{"formula": "zinc oxide (ZnO)", "case": "complex formed by an aluminum-on-zinc substitution and a zinc vacancy (AlZn–VZn), in its lowest form at each charge", "xc": "HSEsol", "remark": "not checked against measurements", "ε(-/0) − E_v [eV]": 0.72, "∂(ε(0/-1) − E_VBM)/∂P [meV/GPa]": -9, "d[E_C − ε(0/-1)]/dP [meV/GPa]": 24}
{"formula": "Mo-substitutional Al in freestanding ML 2H-MoTe2", "xc": "rev-vdW-DF2", "remark": "such values missed their lab check", "ε(2-/-) − E_v [eV]": 1.23, "E_c − ε(2-/-) [eV]": -0.12, "(-1/-2) transition level referenced to vacuum [eV]": -3.85}
{"formula": "corundum (Al2O3)", "case": "boron-on-aluminum substitution (BAl)", "xc": "r2SCAN with HSE06 band edges", "remark": "a charge may not be stable; the host's gap may be too narrow", "ε(-/0) − E_v [eV]": 7.03, "E_c − ε(-/0) [eV]": 1.08, "ε(2-/-) − E_v [eV]": 7.16, "E_c − ε(2-/-) [eV]": 0.95}
{"formula": "zinc blende CdS", "sg": "#216", "case": "arsenic-on-sulfur substitution (AsS)", "xc": "r2SCAN with HSE06 band edges + a polaron self-interaction correction", "remark": "may be too deep; this method missed its lab check", "ε(-/0) − E_v [eV]": 1.15, "E_c − ε(-/0) [eV]": 0.96, "experiment": "CdS (P63mc): defect level above the valence band = 1000 meV (for As, acceptor, anion site), defect level above the valence band = 750 meV (for As, acceptor)"}
{"formula": "h-BN", "sg": "P6_3/mmc", "case": "Er dopant on a B site", "xc": "r2SCAN+rVV10 with HSE06 band edges + a polaron self-interaction correction", "remark": "may be too deep; the host's gap may be too narrow; 4f levels left out", "ε(0/+) − E_v [eV]": 1.13, "E_c − ε(0/+) [eV]": 4.38}
{"formula": "MgAl2O4 spinel", "case": "interstitial arsenic (As_i)", "xc": "G0W0 from r2SCAN + r2SCAN relaxation energies", "remark": "a lower state may be missing; an unsure finite-size correction; the host's gap may be too narrow; not converged with the cell's size; not checked against measurements", "ε(3+/5+) − E_v [eV]": 2.45, "ε(2+/3+) − E_v [eV]": 4.30}
{"formula": "Ag on S's site in free-standing monolayer 2H-WS2", "xc": "r2SCAN+rVV10", "remark": "such values missed their lab check", "ε(0/+) − E_v [eV]": 0.75, "E_c − ε(0/+) [eV]": 1.22, "(+1/0) transition level referenced to vacuum [eV]": -5.20, "ε(-/0) − E_v [eV]": 1.83, "E_c − ε(-/0) [eV]": 0.14, "(0/-1) transition level referenced to vacuum [eV]": -4.12}
{"formula": "Al atom inserted into amorphous MgAl2O4", "case": "mean over cells' lowest sites", "xc": "DD-PBE0 on r2SCAN geometries", "remark": "not checked against measurements; a learned potential made the glass; a charge between them is left out, as it didn't stay on the guest", "ε(+/3+) − E_v [eV]": 5.27}
{"formula": "α-GeTe", "sg": "R3m", "case": "C on Te's site", "xc": "r2SCAN+rVV10 with HSE06 band edges + a hydrogenic model with r2SCAN's band mass", "remark": "spin-orbit coupling matters here, and is left out; this method missed its lab check", "ε(-/0) − E_v [eV]": 0.00, "E_c − ε(-/0) [eV]": 0.72, "ε(2-/-) − E_v [eV]": 0.00, "E_c − ε(2-/-) [eV]": 0.72}
{"formula": "beta-Si3N4", "sg": "#176", "case": "complex formed by a carbon-on-silicon substitution and interstitial hydrogen (C_Si–H_i), net spin 1 μB at charge -2 and 0 μB at charge -3, in a metastable form at charge -2", "xc": "r²SCAN", "remark": "one charge is never the lowest (negative U); this method missed its lab check", "ε(3-/2-) − E_v [eV]": 3.25, "E_c − ε(3-/2-) [eV]": 1.74}
{"formula": "interstitial oxygen in amorphous InGaZnO4", "case": "at a site where it rests at charge 0 as a peroxide ion, with O bonded to Ga at 1.96 Å, Zn at 2.07 Å, In at 2.38 Å, and O bonded to Ga at 2.05 Å, Ga at 2.12 Å, In at 2.38 Å", "xc": "r²SCAN", "remark": "a learned potential made the glass; not checked against measurements, and a related check on crystals missed; one site in one model; includes a lasting rearrangement of the glass", "ε(2-/0) − E_v [eV]": 0.62}
{"formula": "W-substitutional Sb in freestanding ML 2H-WSe2", "xc": "HSE", "remark": "such values missed their lab check", "ε(0/+) − E_v [eV]": 0.11, "E_c − ε(0/+) [eV]": 1.96, "(+1/0) transition level referenced to vacuum [eV]": -5.36, "ε(-/0) − E_v [eV]": 1.01, "E_c − ε(-/0) [eV]": 1.06, "(0/-1) transition level referenced to vacuum [eV]": -4.46}